{"compound": "sinoite (disilicon dinitride oxide)", "system": "C_{N}-H_{i} associate, charge -1, spin 1/2, about C1 symmetry, nucleus: O with 2 Si at 1.60 to 1.64 Å, 2.34 Å from the atom with the most spin", "method": "HSE06", "remark": "this charge is never the stable one", "atomic p spin population ρp (PAW sphere) [electrons]": 0.035}
{"compound": "amorphous Ta2O5 with 4.7 OH per nm²", "system": "reaction O-H* + MoOF4 → O-MoOF3* + HF, 1.27 nm² cell, gas at 10 Pa", "method": "transition-state theory on HSE06-D3(BJ)//r²SCAN+rVV10", "remark": "r2SCAN+rVV10 missed its lab check on sticking probabilities; a lower path may exist; a proton moves first, over the path's highest saddle; includes a surface proton's move; one patch of a glass that a learned potential made; the slab has a lower form; with estimated vibrations", "Arrhenius activation energy of the reaction from the adsorbed state at 250 °C [eV]": 0.42, "log10(k/s⁻¹) from the adsorbed state at 250 °C": 8.1}
{"compound": "H2O* -> OH* + H* on γ-TiAl(110) with Al termination", "method": "RPBE//rev-vdW-DF2", "remark": "not checked against measurements", "reaction energy relative to isolated adsorbed species, without coadsorbate interactions [eV]": -1.01}
{"compound": "GaAs (F-43m) with 6.25% of the Ga atoms replaced by Be (1.4×10²¹ cm⁻³)", "system": "neutral dopants on a regular lattice, r2SCAN cell of the dopant-free crystal, SOC off", "method": "TASK on r²SCAN geometries", "remark": "not checked against measurements", "E_VBM − EF [eV]": 0.353, "energy difference between the conduction band edge and the Fermi level (Ec − EF) [eV]": 1.969}
{"compound": "O2 on a Ge(100)-(2×1) slab whose dimer atoms each carry one Cl", "system": "coverage 0.78 per nm², reacted: 2 of its O on 1 Ge, inserted into a surface bond, and in the surface 1 Ge-Ge bond opened", "method": "RPBE-D3//r²SCAN+rVV10", "remark": "not checked against measurements; other products may be lower", "reactive adsorption energy E_ads vs. gas-phase adsorbate (more negative = stronger binding) [eV]": -0.69}
{"compound": "gaseous TaClBr2", "system": "name: dibromochlorotantalum", "method": "ωB97X-D3(BJ)", "remark": "a ground state's spin is unsure", "r(Ta-Cl) [Å]": 2.266, "centre-to-ligand Ta–Br distance [Å]": 2.430, "angle Br-Ta-Br [°]": 111, "smallest Br–Ta–Cl bond angle [°]": 124, "maximum bond angle θ(Br-Ta-Cl) [°]": 125}
{"compound": "wurtzite aluminium nitride", "system": "point defect K_{Al}, defects of charge -2 at 1 × 10²⁰ cm⁻³, no scattering by free electrons or holes", "method": "PBEsol (partly with r²SCAN force constants) + T-matrix and Boltzmann transport", "remark": "the same calculation in r2SCAN missed its lab check on dopants that give free carriers; the defect's scattering is probably a little low", "average phonon-defect scattering rate at 2 THz due to force-constant changes only [ns⁻¹]": 2.3, "average phonon-defect scattering rate at 3 THz due to force-constant changes only [ns⁻¹]": 28, "average phonon-defect scattering rate at 4 THz due to force-constant changes only [ns⁻¹]": 320, "average phonon-defect scattering rate at 6 THz due to force-constant changes only [ns⁻¹]": 140, "average phonon-defect scattering rate at 8 THz due to force-constant changes only [ns⁻¹]": 120, "average phonon-defect scattering rate at 12 THz due to force-constant changes only [ns⁻¹]": 100}
{"compound": "amorphous InGaZnO4 (cooled at 270 K/ps)", "system": "Ga atom (bonded to 4 O; 3.46 Å from the defect) at an O vacancy holding one H (charge -1; as H on metal; the missing O was bonded to 2 In and 1 Ga; nearest metals Ga at 1.6 Å, In at 2.1 Å, In at 2.7 Å, Ga at 3.5 Å and Ga at 3.6 Å)", "method": "LAK on r²SCAN geometries", "remark": "such values missed their lab check; a learned potential made the glass; it may ionize in a larger cell; metals trap two of the electrons, and in HSE06 such forms are almost never as stable as charge +1", "C_Q (e²qQ/h) of ⁷¹Ga [MHz]": 12.9}
{"compound": "one Cr atom on free-standing monolayer 1H-TaS2 with one S vacancy in the upper face", "method": "RPBE on rev-vdW-DF2 geometries", "remark": "the same calculation in r2SCAN+rVV10 missed its lab check", "adsorption energy at the most stable site, relative to the isolated atom (positive = bound) [eV]": 2.49, "transition-state energy relative to the isolated atom, for passage through the sheet [eV]": -0.25, "energy change from an adatom on the pristine sheet to the most stable site [eV]": 0.39, "ΔETS for passing through the sheet (ref. adatom on pristine sheet) [eV]": 2.63}
{"compound": "amorphous WO3 with 4.1 OH/nm² (model of the native oxide on W)", "system": "reaction O-H* + Ru(PhEt)(Et-chd) → O-Ru(PhEt)(Et-chd·H)* (Ru(PhEt)(Et-chd) = (1-ethyl-1,4-cyclohexadiene)(ethylbenzene)ruthenium), 1.46 nm² supercell", "method": "ωB97M-V//r²SCAN+rVV10", "remark": "not checked against measurements; one patch of a glass that a learned potential made", "reaction energy with the products still adsorbed, referenced to the separated reactants [eV]": -1.57}
{"compound": "O⁻ formation from gas-phase CuO by electron attachment with loss of atomic Cu", "method": "CCSD(T)//ωB97X-D3(BJ)", "remark": "not checked against measurements", "thermodynamic threshold energy at 0 K [eV]": 1.44}
{"compound": "GeH4 adsorbed on amorphous Si3N4 with 4.3 NH2 and 4.3 NH per nm²", "system": "coverage 0.86 per nm², intact", "method": "HSE06-D3//r²SCAN+rVV10", "remark": "not checked against measurements; one small patch, and a learned potential made the glass; the surface is metastable, as it has a lower form", "energy of adsorption, negative when adsorption is favorable [eV]": -0.45}